Computed values

Within rev-vdW-DF2, the reaction H2* → 2 H* on Ru(0001) precovered with 2.5 chd per nm² (1.59 nm² cell, chd: 1,3-cyclohexadiene) (remark: not checked against measurements; an adsorbed state may be short-lived) is found to have a reaction energy for separately adsorbed reactants and products of -0.73 eV.